Task: estimate the PBE0-D3(BJ) on r²SCAN+rVV10 geometries result for the reaction P=O + HCl → P(Cl)-OH of one molecule with one P=O bond in phosphosilicate glass with one P to eight Si (modelled as Si32P4O74) (at one 1.45 Å bond picked as typical, with the attacked P bonded to O at 1.45, O at 1.57, O at 1.57 and O at 1.58 Å, and the double bond's O to 1 P) (remark: not checked against measurements; the glass is a bond-switching model).
Answer: energy of the molecule beside the bond before it reacts (relative to the free gas and the empty glass) -0.20 eV